First-principles data

HSEsol run on RuCaO3(001) (Pnma), 10.6-Å-thick slab finished: net spin moment = 0.40 Bohr magnetons per atom
PET-OMat-S (machine-learned potential) run on ordered Ga0.25Al0.75P0.25As0.75 (Pmm2), neutral point defect V(As) (next to 4 Al), 32-atom simulation cell, with respect to the elemental phases finished: energy of formation = 3.63 eV
r²SCAN+D3(BJ) run on B7P4AsSb2 (Cm), neutral point defect Li(i), 42-atom simulation cell, with respect to the elemental phases (remark: doubtful: it includes the strain energy of another functional's geometry) finished: energy of formation = 1.25 eV
PET-MAD-S 1.6+D3(BJ) (machine-learned potential) run on Sn4Zr2S5ClSe6 (Pm), dopants on nearby sites finished: pair interaction energy (negative = attractive) = 0.581 eV
DFT (r2SCAN) run on AlCr (Pnma), neutral point defect Al(Cr) (next to 10 Al and 4 Cr), 32-atom supercell (remark: doubtful: the moment doesn't fit the electron count, so bands are partly filled on this k-mesh) finished: total spin magnetic moment of the cell = 2.47 Bohr magnetons, highest spin magnetic moment among all atomic sites = 2.545 Bohr magnetons
MGGAC run on CaHI, Sr substituting for Ca in a sheet, 25% Sr finished: E_vac − E_CBM = 2.43 eV
DFT (PBEsol) run on Ba3SiO5 (I4/mcm), Ni substituting for Si, 1 in 4 finished: total spin magnetic moment of the cell = 4 Bohr magnetons, highest spin magnetic moment among all atomic sites = 1.831 Bohr magnetons
r²SCAN+SOC run on Zn2Ag3La (P6/mmm), neutral point defect V(Ag), 36-atom supercell finished: electronic DOS in a window of about ±0.4 eV centered on the Fermi energy = 0.545 states/eV per atom